DFT results

rVV10 gives V4IBr7 in P3m1 (remark: not the ground state) a hole mass (harmonic mean over directions) of 2.681 m_e, a shear modulus (Hill average) of 13.40 GPa, a Young's modulus (Hill average) of 34.24 GPa, a highest zone-centre vibration of the computed cell of 239.9 cm⁻¹, a largest spin moment on one atom of 2.689 μB and an energy of mixing from VI2 and VBr2 in the P-3m1 structure of 6.285 meV/atom. revTPSS predicts that rubidium chromium sulfide (RbCrS2) in R3m has a hole mass (harmonic mean over directions) of 1.976 m_e and a largest spin moment on one atom of 2.999 μB.